Crystal  Space group  Theory  Shear modulus [GPa]  Young's modulus (Y) [GPa]
orthorhombic TbB  #63  r2SCAN+rVV10  47  116